Simulation summary

Compound & Symmetry & System & Method & Result \\
\hline
Cd2Mg5S7 & R3m & - & MACE-MPA-0 (machine-learned potential) & elastic constant C44 15.44 GPa; Poisson's ratio (Hill average) 0.354; longitudinal speed of sound in a polycrystal 5.288 km/s; transverse speed of sound in a polycrystal 2.517 km/s; elastic Debye temperature 291.9 K \\
CdHg7S5Se3 & P3m1 & - & SevenNet-0 (machine-learned potential) & elastic constant C44 9.40 GPa; Poisson's ratio (Hill average) 0.382; longitudinal speed of sound in a polycrystal 2.957 km/s; transverse speed of sound in a polycrystal 1.293 km/s; elastic Debye temperature 142.5 K \\
Mg7Ga & P-6m2 & using the Mg7Sn cell parameters & MACE-MPA-0 (machine-learned potential) & elastic constant C44 13.35 GPa; Poisson's ratio (Hill average) 0.293; longitudinal speed of sound in a polycrystal 4.804 km/s; transverse speed of sound in a polycrystal 2.601 km/s; elastic Debye temperature 304.1 K \\
TaMoFe4 & P-3m1 & - & EAM (force field) & elastic constant C44 77.95 GPa; Poisson's ratio (Hill average) 0.321; longitudinal speed of sound in a polycrystal 5.615 km/s; transverse speed of sound in a polycrystal 2.883 km/s; elastic Debye temperature 408.0 K \\
SrPb2N2 & P-3m1 & - & PET-MAD-S 1.6 (machine-learned potential) & elastic constant C44 6.11 GPa; Poisson's ratio (Hill average) 0.264; longitudinal speed of sound in a polycrystal 2.620 km/s; transverse speed of sound in a polycrystal 1.483 km/s; elastic Debye temperature 174.8 K \\
GaBP2 & P-4m2 & using the GaBAs2 cell parameters & MACE-MPA-0 (machine-learned potential) & elastic constant C44 49.38 GPa; Poisson's ratio (Hill average) 0.189; longitudinal speed of sound in a polycrystal 5.874 km/s; transverse speed of sound in a polycrystal 3.637 km/s; elastic Debye temperature 451.2 K \\
Al4BNP4 & R3m & - & MACE-MPA-0 (machine-learned potential) & elastic constant C44 37.96 GPa; Poisson's ratio (Hill average) 0.318; Vickers hardness (empirical estimate) 6.309 GPa; longitudinal speed of sound in a polycrystal 7.831 km/s; transverse speed of sound in a polycrystal 4.050 km/s; elastic Debye temperature 527.8 K \\
Mg3ZnSTe3 & R3m & - & PET-OMat-S (machine-learned potential) & elastic constant C44 13.43 GPa; Poisson's ratio (Hill average) 0.333; longitudinal speed of sound in a polycrystal 3.968 km/s; transverse speed of sound in a polycrystal 1.986 km/s; elastic Debye temperature 213.0 K \\